Computed values

[DFT-r2SCAN] low-density non-crystalline InGaZnO₄ (mass density 5.24 g/cm³), O atom (bonded to 1 Ga and 3 Zn; 3.21 Å from the defect) at interstitial H (charge +1; as a hydroxyl; nearest metals Zn at 2.4 Å, In at 2.6 Å, Zn at 2.6 Å, Zn at 2.8 Å and In at 2.9 Å) (remark: not checked against measurements; a learned potential made the glass; without the cell's charged background, about 0.2 eV higher per unit of positive charge; with the core hole its sign may differ): initial-state O 1s binding-energy shift (relative to its element's mean in the defect-free film) = 0.75 eV, initial-state O 1s binding-energy shift (relative to the same atom without the defect) = 0.15 eV